Computed values

AM05 predicts that CsVCl6 (F-43m) has a formation enthalpy of -1.25 eV/atom.
rMS-RPBEl gives Lu3AgO6 (P2/m) a formation enthalpy of -2.46 eV/atom.